formula	system	method	remark	segregation energy relative to the same defect in bulk TiSi2 (negative = favourable) [eV]
diffusion of the pair of substitutional As and a vacancy on Si sites along the (113) twin boundary in C54 TiSi2	with a the shortest axis and c the longest	GGA-PBEsol	not checked against measurements	-1.96
diffusion of the Si vacancy along the coincidence interface of C54 TiSi2(001) with N-terminated TiN(111)	coincidence cell of 7:19 surface cells, in-plane misorientation 4.2°, TiN slab strained by -3.1% and -3.6%, a axis shortest and c axis longest	r²SCAN	this method missed its lab check; an idealized interface	-3.00
diffusion of the Ti vacancy along the coincidence interface of C54 TiSi2(001) with two sheets of graphene	matched at 1:4 surface cells, rotated by 0.1°, graphene strained by -2.8% and -3.4%, with a the shortest axis and c the longest	rev-vdW-DF2	the same calculation in r2SCAN missed its lab check; an idealized interface; may depend on the cell's width	-2.17